Simulation summary

Compound  System  Method  Remark  ΔG°(25 °C) [kJ/mol]
aqueous conversion of [WO(C6H4O2)2(OH)]⁻ (octahedral, singlet, ligand bound by 4 phenolic O) to [WO2(C6H4O2)(C6H5O2)(H2O)]⁻ (octahedral, singlet, ligand bound by 3 phenolic O, protonated at phenolic O)  balanced by liquid water; ligand, in any protonation state: catecholate  ωB97M-V/SMD//B3LYP-D4 with 12 explicit outer waters and a learned potential's vibrations  not checked against measurements; unsure by about 10 kJ/mol  2.0
aqueous conversion of [Ti(C2H3O3)(OH)(H2O)4]²⁺ (octahedral, singlet, ligand bound by 1 alcohol O, protonated at carboxyl O) to [TiO(C2H4O3)(H2O)4]²⁺ (octahedral, singlet, ligand bound by 1 carboxyl O, protonated at alcohol O and carboxyl O)  balanced by liquid water; ligand, in any protonation state: glycolate  ωB97M-V/SMD//B3LYP-D4 with no outer waters  not checked against measurements  8.0
the aqueous conversion of [Ge(C3H2O4)(H2O)] (trigonal pyramidal, singlet, ligand bound by 2 carboxyl O) to [Ge(C3H3O4)(OH)(H2O)] (trigonal pyramidal, singlet, ligand bound by 1 carboxyl O, protonated at carboxyl O)  balanced by liquid water; ligand, in any protonation state: malonate  LC-ωPBE-D3(BJ)/SMD//B3LYP-D4 with no outer waters  not checked against measurements  16.8
aqueous conversion of [Sc(C2H4NO2)2(H2O)3]⁺ (capped octahedral, singlet, ligand bound by 2 amine N and 2 carboxyl O) to [Sc(C2H4NO2)2(H2O)4]⁺ (dodecahedral, singlet, ligand bound by 2 amine N and 2 carboxyl O)  balanced by liquid water; ligand, in any protonation state: glycinate  LC-ωPBE-D3(BJ)/SMD//B3LYP-D4 with no outer waters  not checked against measurements  15.1
aqueous conversion of [Co(NH3)3(H2O)3]²⁺ (octahedral, quartet) to [Co(NH3)3(H2O)3]²⁺ (octahedral, doublet)  -  ωB97M-V/SMD//B3LYP-D4 with 12 explicit outer waters and a learned potential's vibrations  not checked against measurements; unsure by about 10 kJ/mol  35.0
aqueous conversion of [Ce(C3H2O4)3(H2O)2]³⁻ (distorted square antiprismatic, doublet, ligand bound by 6 carboxyl O) to [Ce(C3H2O4)3(H2O)]³⁻ (capped trigonal prismatic, doublet, ligand bound by 6 carboxyl O)  balanced by liquid water; ligand, in any protonation state: malonate  PBE0-D3(BJ)/SMD//B3LYP-D4 with no outer waters  not checked against measurements  -5.2
aqueous conversion of [Cu(NO3)(OH)(H2O)4] (octahedral, doublet, ligand bound by 1 O) to [Cu(NO3)(OH)(H2O)2] (square planar, doublet, ligand bound by 1 O)  balanced by liquid water; ligand, in any protonation state: nitrate  r2SCAN-D4/SMD//B3LYP-D4 with no outer waters  not checked against measurements  -3.7
aqueous conversion of [VO(C4H4O6)(OH)(H2O)2] (distorted octahedral, singlet, ligand bound by 1 alcohol O and 1 carboxyl O, protonated at alcohol O and carboxyl O) to [VO(C4H5O6)(OH)2] (tetrahedral, singlet, ligand bound by 1 alcohol O, protonated at alcohol O and carboxyl O ×2)  balanced by liquid water; ligand, in any protonation state: L-tartrate  PBE0-D3(BJ)/SMD//B3LYP-D4 with no outer waters  not checked against measurements  -7.2
aqueous conversion of [Ru(H2PO4)(OH)3(H2O)2] (octahedral, triplet, ligand bound by 1 phosphoryl O, protonated at phosphoryl O ×2) to [Ru(H2PO4)(OH)3(H2O)2] (octahedral, singlet, ligand bound by 1 phosphoryl O, protonated at phosphoryl O ×2)  ligand, in any protonation state: phosphate  ωB97M-V/SMD//B3LYP-D4 with no outer waters  not checked against measurements  22.6
aqueous conversion of [Hf(C6H5O)(OH)(H2O)6]²⁺ (dodecahedral, singlet, ligand bound by 1 phenolic O) to [Hf(C6H5O)(OH)(H2O)4]²⁺ (octahedral, singlet, ligand bound by 1 phenolic O)  balanced by liquid water; ligand, in any protonation state: phenolate  PBE0-D3(BJ)/SMD//B3LYP-D4 with no outer waters  not checked against measurements  -11.0
aqueous conversion of [LaBr(H2O)7]²⁺ (square antiprismatic, singlet) to [LaBr(H2O)6]²⁺ (capped octahedral, singlet)  reaction balanced with liquid water  LC-ωPBE-D3(BJ)/SMD//B3LYP-D4 with no outer waters  not checked against measurements  1.6
the aqueous conversion of [Sr(C6H5O2)(H2O)7]⁺ (square antiprismatic, singlet, ligand bound by 1 phenolic O, protonated at phenolic O) to [Sr(C6H5O2)(H2O)6]⁺ (dodecahedral, singlet, ligand bound by 1 phenolic O and 1 phenolic OH, protonated at coordinated phenolic O)  balanced by liquid water; ligand, in any protonation state: catecholate  PBE0-D3(BJ)/SMD//B3LYP-D4 with no outer waters  not checked against measurements  -4.9
the aqueous conversion of [Mo(C6H6O7)(OH)2(H2O)] (distorted octahedral, triplet, ligand bound by 1 alcohol OH and 2 carboxyl O, protonated at carboxyl O and coordinated alcohol O) to [MoO(C6H6O7)(H2O)3] (octahedral, singlet, ligand bound by 1 alcohol O and 1 carboxyl O, protonated at carboxyl O ×2)  balanced by liquid water; ligand, in any protonation state: citrate  PBE0-D3(BJ)/SMD//B3LYP-D4 with no outer waters  not checked against measurements  18.6
aqueous conversion of [Bi(C2H8N2)(OH)(H2O)4]²⁺ (distorted pentagonal bipyramidal, singlet, ligand bound by 2 amine N) to [Bi(C2H8N2)(OH)(H2O)3]²⁺ (octahedral, singlet, ligand bound by 2 amine N)  balanced by liquid water; ligand, in any protonation state: ethylenediamine  ωB97M-V/SMD//B3LYP-D4 with no outer waters  not checked against measurements  -7.6
aqueous conversion of [Sn(C2H9N2)(OH)(H2O)3]²⁺ (roughly square pyramidal, singlet, ligand bound by 1 amine N, protonated at amine N) to [Sn(C2H8N2)(H2O)2]²⁺ (seesaw, singlet, ligand bound by 2 amine N)  balanced by liquid water; ligand, in any protonation state: ethylenediamine  r2SCAN-D4/SMD//B3LYP-D4 with no outer waters  not checked against measurements  -12.8
aqueous conversion of [Ti(C2H4NO2)(OH)(H2O)3]²⁺ (distorted octahedral, singlet, ligand bound by 1 O on N and 1 carbonyl O, protonated at amide N) to [Ti(C2H4NO2)(OH)(H2O)4]²⁺ (pentagonal bipyramidal, singlet, ligand bound by 1 O on N and 1 carbonyl O, protonated at amide N)  balanced by liquid water; ligand, in any protonation state: acetohydroxamate  r2SCAN-D4/SMD//B3LYP-D4 with no outer waters  not checked against measurements  4.3